With r²SCAN, we obtain for BaPbTi2O6 [#38] a volumetric mass density of 6.950 g/cm^3, an average nearest-neighbor distance of 2.019 Å, a lattice parameter along the a axis of 7.855 Å, a b of 5.672 Å, a lattice parameter c of 5.752 Å and an avg. NN distance at the Ti site (6 neighbors) of 2.011 Å.
With PBEsol, we obtain for rubidium hydrosulfide (RbHS) [#11] a volumetric mass density of 2.584 g/cm^3, an average nearest-neighbor distance of 1.910 Å, a lattice parameter along the a axis of 4.546 Å, a b of 5.039 Å, a lattice parameter c of 6.805 Å and an angle between the a and c axes of the conventional cell of 102.2 deg.
Calculations on Sn2PbSi5 [#111] with r²SCAN yield a volumetric mass density of 4.720 g/cm^3, an average nearest-neighbor distance of 2.485 Å, a lattice parameter along the a axis of 5.913 Å, a lattice parameter c of 5.887 Å and an avg. NN distance at the Pb site (4 neighbors) of 2.639 Å.
With rev-vdW-DF2, we obtain for SiTeI2 [C2/m] a volumetric mass density of 5.045 g/cm^3, an average nearest-neighbor distance of 2.658 Å, a b of 3.582 Å, an angle between the a and c axes of the conventional cell of 113.5 deg and an average first-shell bond length around the Te site of 2.527 Å.
With PBEsol, we obtain for chalcopyrite AgGaSe2 [I-42d] a volumetric mass density of 5.729 g/cm^3, an average nearest-neighbor distance of 2.470 Å, a lattice parameter along the a axis of 5.918 Å, a lattice parameter c of 11.11 Å and an avg. NN distance at the Ag site (4 neighbors) of 2.601 Å. Measurements on it find a density of 5.7 g/cm³ (chalcopyrite, 298 K) and a = 5.985, c = 10.9 Å (chalcopyrite, 298 K).
With PBE, we obtain for CaMgPt3O8 [R3m] a volumetric mass density of 7.758 g/cm^3, an average nearest-neighbor distance of 2.071 Å, a lattice parameter along the a axis of 6.211 Å, a lattice parameter c of 14.95 Å and an avg. NN distance at the Mg site (6 neighbors) of 2.230 Å.
With PBEsol, we obtain for Zr3SiO8 [Amm2] a volumetric mass density of 5.561 g/cm^3, an average nearest-neighbor distance of 1.913 Å, a lattice parameter along the a axis of 3.625 Å, a b of 6.643 Å, a lattice parameter c of 10.66 Å and an avg. NN distance at the Si site (4 neighbors) of 1.828 Å.
With r²SCAN, we obtain for Sc3C2I [P-3m1] a volumetric mass density of 4.618 g/cm^3, an average nearest-neighbor distance of 2.438 Å, a lattice parameter along the a axis of 3.509 Å, a lattice parameter c of 9.637 Å and an avg. NN distance at the I site (6 neighbors) of 3.138 Å.
Calculations on PtCo3Si4 [R3] with PBEsol yield a volumetric mass density of 8.763 g/cm^3, an average nearest-neighbor distance of 2.343 Å, a lattice parameter along the a axis of 6.350 Å, a lattice parameter c of 7.882 Å and an avg. NN distance at the Pt site (13 neighbors) of 2.611 Å.
With LDA, we obtain for cubic spinel germanium nitride a volumetric mass density of 6.638 g/cm^3, an average nearest-neighbor distance of 1.914 Å, a lattice parameter along the a axis of 8.184 Å and a shortest Ge–X distance (X any atom) of 1.888 Å. Experiment gives it a density of 6.57 g/cm³ (γ, spinel) and a = 8.213 Å (γ, spinel).
Calculations on IrCoNiSi6 [#44] with PBEsol yield a volumetric mass density of 6.531 g/cm^3, an average nearest-neighbor distance of 2.321 Å, a lattice parameter along the a axis of 3.824 Å, a b of 5.527 Å, a lattice parameter c of 11.51 Å and an avg. NN distance at the Ir site (8 neighbors) of 2.441 Å.
With PBE+D3(BJ), we obtain for AgAlPCl [#160] a volumetric mass density of 4.410 g/cm^3, an average nearest-neighbor distance of 2.534 Å, a lattice parameter along the a axis of 3.693 Å, a lattice parameter c of 19.25 Å and an avg. NN distance at the Ag site (3 neighbors) of 2.648 Å.